Simulation summary

We ran PBEsol on HSE06 geometries on a La–vacancy defect pair (La_Al–Va_O) in alpha-alumina (charge -1, spin 1/2, about C1 symmetry, nucleus: La with 9 O at 2.21 to 3.03 Å, part of the defect and with the most spin) (remark: hardly checked against measurements for such a metal; the orbital term is left out, and may be large; the isotropic part lacks core polarization) and found that its isotropic HFCC for lanthanum-139 is -3.55 MHz and its anisotropic ¹³⁹La hyperfine coupling constant b (A∥ = a + 2b) is 28.8 MHz.
When a Zr dopant on a La site (Zr_La) in hexagonal lanthanum oxide (charge 0, spin 1/2, about Cs symmetry, nucleus: La with 7 O at 2.37 to 2.95 Å, 3.57 Å from the atom with the most spin, mean of 2 alike) is calculated with PBEsol on HSE06 geometries (remark: hardly checked against measurements for such a metal; this charge is never the stable one; the isotropic part lacks core polarization), the isotropic HFCC for lanthanum-139 is -3.48 MHz and the anisotropic ¹³⁹La hyperfine coupling constant b (A∥ = a + 2b) is 4.78 MHz.